Computed values

Within PBE, Ga3SbSeTe5 (Cm) is found to have an E_f of -0.19 eV per atom.

Within PBE, Hg3CdS2Te2 (P4/mmm) (6 GPa) is found to have a (V − V0)/V0 of -8.792 %.

SnCO4 (I-4) was studied in PBE, where its mean atomic volume equals 13.1 Å³/atom.

Sr2MnS4 (I4/mmm) (+3.6% biaxial strain parallel to (001), zero out-of-plane strain) was studied in PET-OMat-S (machine-learned potential), where its strain energy per atom equals 19.66 meV per atom and its mean in-plane stress (negative in compression) equals 3.476 GPa.

Within PBE, rhombohedral CsGeBr3 (R3m) (+2% biaxial strain in the (0001) plane, other dimensions held) is found to have a min. optical phonon freq. at Γ (imag. as negative) of 16.38 cm⁻¹.

Within PBEsol, SiC (P63mc) (+1% biaxial strain parallel to (0001), zero out-of-plane strain) is found to have a strain energy per atom of 3.787 meV per atom and a mean in-plane stress (negative in compression) of 5.821 GPa.

Within PET-OMat-S (machine-learned potential), CoFe (R-3m) is found to have an E_f of 0.06 eV per atom.

Ru3Fe3S8 (R-3m) was studied in MACE-MPA-0 (machine-learned potential), where its E_f equals -0.30 eV per atom.

Within rev-vdW-DF2, InAl5As6 (P3m1) is found to have an E_f of -0.45 eV per atom.

HfRuSe4 (P4/mmm) was studied in SevenNet-0 (machine-learned potential), where its mean atomic volume equals 20.8 Å³/atom.

CoAgAl (I4mm) (+1.6% uniaxial strain along [001], other dimensions held) was studied in rev-vdW-DF2 (remark: doubtful), where its electronic DOS in a window of about ±0.2 eV centered on the Fermi energy equals 0.483 states/eV per atom.

NbMo (Cmmm) was studied in MACE-MPA-0 (machine-learned potential), where its min. optical phonon freq. at Γ (imag. as negative) equals 175.4 cm⁻¹.

Co8Ge5Si3 (R3) (9 GPa) was studied in PBE, where its unit-cell parameter a equals 6.339 Å, its c-axis length equals 15.63 Å, its crystallographic density Dx equals 8.417 g cm⁻³, its average nearest-neighbor distance ⟨dNN⟩ equals 2.322 Å, its d_min(Co–first shell) equals 2.300 Å and its maximum first-shell Co–neighbour separation r_max equals 2.848 Å.

Ru3WO8 (R-3) ((0001) in-plane biaxial strain of +0.8%) was studied in PBEsol, where its electronic DOS in a window of about ±0.4 eV centered on the Fermi energy equals 0.631 states/eV per atom, its strain energy per atom equals 1.728 meV per atom and its mean in-plane stress (negative in compression) equals 3.763 GPa.

NbMoS2Se2 (Cm) was studied in PBE+D3(BJ), where its crystallographic density Dx equals 6.036 g cm⁻³, its average nearest-neighbor distance ⟨dNN⟩ equals 2.459 Å, its unit-cell parameter a equals 12.13 Å, its b-axis length equals 3.299 Å, its c-axis length equals 5.721 Å and its β (conventional cell) equals 98.96 °.

Within PBEsol, CoVN2 (R-3m) is found to have an electronic DOS in a window of about ±0.2 eV centered on the Fermi energy of 0.638 states/eV per atom, an average band velocity magnitude at EF of 2.594 10⁵ m/s, a spin polarisation near the Fermi level of 24.57 % and a max. atomic spin moment ms of 0.801 μB.

Within PBE, WMoCo6 (P-6m2) is found to have a magnetization M of 0.23 Bohr magnetons per atom.

HoFe4Ga4Al4 (I4/mmm) was studied in PBE, where its unit-cell parameter a equals 8.727 Å and its c-axis length equals 4.985 Å.

WMoSe4 (P-3m1) (6 GPa) was studied in TPSS, where its hole conductivity effective mass (directional harmonic mean) equals 0.767 m_0.

Si6C4SnGe (P1) (+0.5% biaxial strain in the (001) plane) was studied in PBEsol (remark: doubtful: it relaxed to a cell whose proportions differ from the given one's by over 8%), where its mean atomic volume equals 13.6 Å³/atom.

GeHf3O8 (Pmmm) was studied in PW91, where its electron band mass equals 0.32 m_0.

Within PBE, SrBaHf2O6 (P4/mmm) is found to have a crystallographic density Dx of 7.787 g cm⁻³, an average nearest-neighbor distance ⟨dNN⟩ of 2.247 Å, a unit-cell parameter a of 4.166 Å, a c-axis length of 8.331 Å and a Hf-site bond length averaged over the 6 nearest neighbours of 2.083 Å.

Within LDA, rock-salt TiN (Fm-3m) is found to have an elastic stiffness coefficient c44 of 176.3 GPa, a ν (Hill average) of 0.225, a polycrystalline longitudinal sound velocity of 10.33 km s⁻¹, a transverse acoustic velocity vT in polycrystalline form of 6.152 km s⁻¹ and a Debye temperature ΘD from the average sound velocity of 969.2 K. In the lab, it shows a C44 of 163 GPa (cubic), a Poisson's ratio of 0.25, a longitudinal speed of sound of 9.4 km/s (Brillouin scattering), a transverse speed of sound of 5.72 km/s (Brillouin scattering) and a Debye temperature of 636 K (B1, calorimetric, computed per mole of metal atoms only, low-temperature specific heat).

Within PBE+D3(BJ), ScTaSe2Te2 (P3m1) (on the lattice of ScTaS2Te2) is found to have an electronic DOS in a window of about ±0.2 eV centered on the Fermi energy of 0.653 states/eV per atom.

Mg2GeSiO6 (R3) was studied in SevenNet-0+D3(BJ) (machine-learned potential), where its elastic stiffness coefficient c44 equals 83.08 GPa, its ν (Hill average) equals 0.265, its polycrystalline longitudinal sound velocity equals 8.478 km s⁻¹, its transverse acoustic velocity vT in polycrystalline form equals 4.793 km s⁻¹ and its Debye temperature ΘD from the average sound velocity equals 752.8 K.

Within PET-OMAD-S (machine-learned potential), Tl2SbBi (P4/mmm) (+1% uniaxial strain along [001]) is found to have a mean atomic volume of 29.1 Å³/atom.

Within PBEsol, Li4PCl (R-3m) ((0001) in-plane biaxial strain of -4.5%) is found to have a unit-cell parameter a of 3.995 Å, a c-axis length of 21.45 Å, a crystallographic density Dx of 1.583 g cm⁻³, an average nearest-neighbor distance ⟨dNN⟩ of 2.392 Å, a d_min(Cl–first shell) of 2.616 Å and a maximum first-shell Cl–neighbour separation r_max of 2.616 Å.

Within SevenNet-0 (machine-learned potential), MgZnO2 (Pm) is found to have a mean atomic volume of 12.3 Å³/atom.

A sheet of CdCl2 (+0.8% in-plane biaxial strain) was studied in SevenNet-0 (machine-learned potential), where its strain energy per atom equals 0.648 meV per atom and its average in-plane stress (tensile positive) equals 0.287 N/m.

Within PBEsol, Ta2O5 (Cmmm) (remark: doubtful: it includes the strain energy of another functional's geometry) is found to have an energy relative to the I4/mmm phase of -150.1 meV per atom.

FePtNi (P3m1) (-0.5% biaxial strain in the (0001) plane) was studied in PBE, where its magnetization M equals 1.24 Bohr magnetons per atom.

Within PBE+D3(BJ), InGa7Te3Se5 (P3m1) is found to have an E_f of -0.44 eV per atom.